| Compound | Case | Method | Remark | Theoretical mean position of the second-lowest majority-spin Mo d level in the band gap above the VBM [eV] | Theoretical bottom of the second-lowest majority-spin Mo d level in the gap (above the valence band edge) [eV] | Theoretical top of the second-lowest majority-spin Mo d level in the gap (above the valence band edge) [eV] | Filling of the second-lowest majority-spin Mo d level in the gap [%] | Share on Mo of the second-lowest majority-spin Mo d level in the gap [%] |
|---|---|---|---|---|---|---|---|---|
| molybdenum-doped rutile GeO2 (P42/mnm), 6.25% Ge-site substitution, 2.2×10²¹ cm⁻³ | periodically doped with neutral impurities, r2SCAN cell parameters from before doping, excluding SOC | HSE06 on r2SCAN geometries | not checked against measurements | 1.99 | 1.97 | 2.01 | 100 | 68 |